crystal	space group	theory	result
LaMg3Pd	P21/m	r²SCAN	mean Bader charge on lanthanum atoms 1.21 e; mean Bader charge on magnesium atoms 0.59 e; mean Bader charge on palladium atoms -2.98 e
In1 La1 Y2	Imm2, no. 44	r²SCAN	In quadrupolar coupling magnitude 27.8 MHz; highest In NQR frequency 4.40 MHz